Simulation summary

## Bi2ZrSnS6 (space group P21/m, No. 11)
r2SCAN+rVV10 results
calculated VBM–CBM gap: 0.86 eV